DFT results

r2SCAN run on ordered Ca₃Mg₀.₅Cd₁.₅Ga in No. 107 finished: lattice constant a = 5.319 Å, lattice constant c = 22.91 Å, density = 3.799 g/cm³, mean distance to the nearest neighbour = 3.234 Å, mean distance from Ga to its 8 nearest neighbours = 3.181 Å
HSE06 run on Ca3Ga2As4 in C2/c finished: lattice constant a = 13.01 Å, lattice constant b = 10.18 Å, lattice constant c = 6.647 Å, density = 4.224 g/cm³, mean distance to the nearest neighbour = 2.619 Å, β of the conventional cell = 91.44 °
PBEsol run on Sm₂Rh₆BC in No. 225 finished: lattice constant a = 8.329 Å, density = 10.82 g/cm³, mean distance to the nearest neighbour = 2.238 Å
r2SCAN run on B2 CoGa, +2% biaxial strain in the (111) plane finished: lattice constant a = 2.872 Å, density = 9.029 g/cm³, mean distance to the nearest neighbour = 2.435 Å, shortest distance from Ga to its first shell of neighbours = 2.435 Å, longest distance from Ga to its first shell of neighbours = 2.504 Å, strain normal to the (111) plane = -1.134 %; vs measured: unstrained CoGa (B2, Pm-3m): a = 2.86 Å
r2SCAN run on HfSn₂O₆ in No. 162 finished: lattice constant a = 5.255 Å, lattice constant c = 4.549 Å, density = 7.814 g/cm³, mean distance to the nearest neighbour = 2.072 Å, shortest distance from Sn to its first shell of neighbours = 2.067 Å, longest distance from Sn to its first shell of neighbours = 2.067 Å
r2SCAN run on InAl2BN4 in P-42m, +3.6% uniaxial strain along [001] finished: lattice constant a = 4.335 Å, lattice constant c = 4.427 Å, density = 4.704 g/cm³, mean distance to the nearest neighbour = 1.788 Å, shortest distance from N to its first shell of neighbours = 1.675 Å, longest distance from N to its first shell of neighbours = 1.675 Å
r²SCAN+D3(BJ) run on CuCl3 in C2/m, -1.2% uniaxial strain along [001] finished: lattice constant a = 5.955 Å, lattice constant b = 10.29 Å, lattice constant c = 5.904 Å, density = 3.281 g/cm³, mean distance to the nearest neighbour = 2.328 Å, shortest distance from Cu to its first shell of neighbours = 2.326 Å
r2SCAN run on Co₄Ni in No. 71, +1.2% biaxial strain in the (100) plane finished: lattice constant a = 2.451 Å, lattice constant b = 3.548 Å, lattice constant c = 12.54 Å, density = 8.968 g/cm³, mean distance to the nearest neighbour = 2.451 Å, shortest distance from Ni to its first shell of neighbours = 2.451 Å